Simulation summary

hydroxyl-covered monoclinic ZrO2(-111) with a bridging OH density of 4.5 × 10¹⁴ cm⁻², surface Zr atom (bonded to 6 O, and to Cl of the adsorbate; 1.7 Å below the adsorbate-free surface's top heavy atom) beside reacted HCl (split into Cl (on Zr) and H (on O)), areal coverage of 0.75 per square nanometer
functional: HSE06 ΔSCF on r2SCAN+rVV10 geometries
remark: its lab check passed, but had no case like this; its calibration, in a metal, may not carry over; other products may be lower; less sure for a transition metal in a compound
Zr 3d5/2 core-electron binding energy (CEBE) from the adsorbate-free substrate's vacuum level on a scale anchored to one measured line: 186.25 eV